Simulation summary

HSE06 predicts that Ag on Al's site in wurtzite AlN in P63mc (charge +1, 3 unpaired electrons) (remark: from a small supercell, whose images affect the defect strongly) has a distance from Ag to N (the 4 nearest N) of 2.12 Å and a stretching force constant between Ag and N (the 4 nearest N) of 5.1 eV/Å².